{"formula": "the reaction SiBr2I* → SiBrI* + Br* on Si-terminated C54-TiSi2(111)", "xc": "RPBE//rev-vdW-DF2", "energy barrier for the surface reaction from the adsorbed initial state [eV]": 0.11}